Calculated properties

compound & symmetry & case & theory & remark & result \\
\hline
WK₃S₄ & I4̄3m, cubic & neutral K vacancy (V_K), supercell of 32 atoms & r²SCAN & - & average DOS within approximately ±0.4 eV of the Fermi level 0.523 states/eV per atom \\
Ti4Ir2Co4NiPtAl4 & I-42m & - & N12 & - & cell volume per atom 12.9 Å3/atom \\
Y3In3ZrTe8 & R-3m & Hf substituting for Y, 1 in 6 & LDA & doubtful & total magnetic moment per cell 0.051 μ_B; largest on-site spin moment 0.018 μ_B \\
Cd2Hg2ZnSe4S & Cm & - & MACE-MPA-0 (machine-learned potential) & - & formation energy from the elements -0.47 eV/atom \\
(112̄0) Cd₃S₂Te surface & P3m1, trigonal & 6.4 Å thick film & r²SCAN+rVV10 & - & VBM depth below vacuum 5.84 eV \\
Zr₂Hf₂SiC₂ & Cmcm, orthorhombic & - & r²SCAN+SOC & doubtful: it includes the strain energy of another functional's geometry & formation energy from the elements -0.91 eV/atom \\
Ir₃MoO₈ & R3̄, rhombohedral & - & r²SCAN & - & cell parameter a 6.951 Å; lattice parameter c 8.526 Å \\
(1 0 0) PbSr₄Se₅ surface & I4/m, tetragonal & 9.8 Å thick film & HSE06 & - & VBM depth below vacuum 4.62 eV \\
PtLi₂Br₆ & P3̄1m, trigonal & 2D sheet, 1-layer & rVV10 & - & calculated electronic band gap 1.84 eV \\
Bi₂Sc₄O & I4/mmm, tetragonal & - & r²SCAN & doubtful: it relaxed to a cell whose proportions differ from the given one's by over 8% & average DOS within approximately ±0.2 eV of the Fermi level 0.537 states/eV per atom; modulus of rigidity (Hill average) 39.64 GPa; E_Hill 102.0 GPa; elastic stiffness coefficient c11 180.0 GPa; elastic stiffness coefficient c12 57.43 GPa; elastic stiffness coefficient c13 58.09 GPa \\
ZrP₂O₆F₂ & - & 2D sheet & TASK & - & VBM depth below vacuum 8.39 eV \\
(1 1 0) AlMn₂Si surface & P4/mmm, tetragonal & 8.1 Å thick film & r²SCAN & - & calculated electronic band gap 0.00 eV \\